crystal & symmetry & system & method & remark & result \\
\hline
TiAsS$_4$ & P2/m & 2D slab, 1 layer & rev-vdW-DF2 & - & formation energy from the elements -0.69 eV/atom \\
Li2CaBr4 & C2/m & S substituting for Br (3-fold site), 1 in 20 & DFT (PBEsol) & doubtful: it relaxed to a cell whose proportions differ from the given one's by over 8% & total magnetic moment per cell 1 μ_B; highest spin moment of any atom 0.607 μ_B \\
Sr$_2$RuGa$_3$ & P6$_3$/mmc & - & r2SCAN meta-GGA & - & calculated band-gap energy 0.00 eV \\
Bi$_4$Sb$_2$Se$_3$Te$_6$ & P3m1 & neutral Se$_\text{Te}$ (site 3 of 6), 60-atom cell & SCAN+rVV10 & - & calculated largest energy gap near the Fermi level 0.228 eV; calculated HOMO-LUMO gap 0.228 eV \\
Ru$_3$Rh (100) surface & Imm2 & 8.1 Å film & DFT (PBEsol) & - & surface energy σ 3.67 J/m2 \\
PbSnSSe (11-20) surface & R3m & 6.3 Å film & r2SCAN meta-GGA & doubtful: the cells may differ in a second way, such as a distortion that only some of them made, so their differences needn't come from the stated change & electron affinity 3.85 eV \\
Cd$_2$SnGeAs$_4$ (100) surface & I-4 & 15.1 Å film & r2SCAN meta-GGA & - & ionisation energy 4.90 eV \\
LuCuCoP$_2$ & I-4m2 & - & MACE-MPA-0 (machine-learned potential) & - & lowest optical phonon frequency at Γ (imaginary shown as negative) 99.13 cm^-1 \\
Y$_2$NbVSe$_8$ & I-4 & - & r2SCAN meta-GGA & - & formation energy from the elements -1.17 eV/atom \\
trirutile WV$_2$O$_6$ & - & Sc$_\text{W}$, 1 in 4 & HSE06 hybrid DFT & - & substitution energy E$_{sub}$ -2.24 eV \\
CdHg$_3$S$_2$Te$_2$ (11-20) surface & R3m & 4.4 Å film & MACE-MPA-0+D3(BJ) (machine-learned potential) & - & surface energy σ 0.23 J/m2 \\
CsRb2I3Br6 & C2/m & - & r2SCAN meta-GGA & - & ρ 4.123 g/cc; mean NN distance 2.970 Å; a 17.66 Å; unit cell dimension b 6.478 Å; c 8.610 Å; β angle of the conventional unit cell 107.8 degrees \\
AuAg$_2$GeSe$_4$ & I-4 & - & SG4 & - & density of electronic states g(E) within roughly 0.4 eV on either side of the Fermi level 0.502 states/eV per atom \\
BaCu$_2$Al$_3$ & Cmcm & - & r2SCAN meta-GGA & - & density of electronic states g(E) within roughly 0.4 eV on either side of the Fermi level 0.263 states/eV per atom \\
Ga$_8$N$_7$P & Cm & neutral V$_\text{N}$ (site 3 of 5), 32-atom cell, from the pure elements & vdW-DF2 & doubtful: it includes the strain energy of another functional's geometry & ΔE$_f$ 2.48 eV \\
SrCaZn$_2$As$_3$ & P-1 & neutral Zn$_\text{As}$ (7-fold site), 28-atom cell, from the pure elements & SevenNet-0 (machine-learned potential) & - & ΔE$_f$ 1.36 eV \\
LiH2AsOF6 & Imma & neutral H vacancy, 44-atom cell, from the pure elements & OFR2 & doubtful: it includes the strain energy of another functional's geometry & ΔE$_f$ 3.10 eV \\
In$_2$Te & - & (110) slab, about 12 Å thick, with Ag for the outermost In & rMS-RPBEl & doubtful & work function 4.20 eV \\
Ba$_2$CuGe$_2$O$_7$ & P-42$_1$m & - & MS-B86bl & - & calculated largest energy gap near the Fermi level 1.377 eV; calculated HOMO-LUMO gap 1.065 eV \\
NaLa2C3O9F & P-6m2 & Si substituting for C (site 1 of 2), 1 in 9 & DSH & - & calculated largest energy gap near the Fermi level 8.488 eV; calculated HOMO-LUMO gap 8.488 eV \\
Ca$_2$V$_3$O$_8$ & C2/m & - & rMS-RPBEl & - & highest spin moment of any atom 1.015 μ_B \\
Ge6SnSe8 & - & neutral Se vacancy (next to 2 Ge and 1 Sn) in a sheet, 30-atom cell, from the pure elements & DFT-LDA & doubtful: it includes the strain energy of another functional's geometry & ΔE$_f$ 1.36 eV \\
MgLa$_2$GeO$_6$ & R-3 & Hf$_\text{Mg}$, 1 in 4 & PBEsol+SOC & doubtful: the moment doesn't fit the electron count, so bands are partly filled on this k-mesh & total magnetic moment per cell 1.719 μ_B; highest spin moment of any atom 0.547 μ_B; maximum absolute site-resolved orbital moment m$_{orb}$ 0.060 μ_B \\
BaLaPd$_2$P$_2$ (11-20) surface & P-3m1 & 6.3 Å film & HSE06 hybrid DFT & doubtful: it includes the strain energy of another functional's geometry & surface energy σ 1.11 J/m2 \\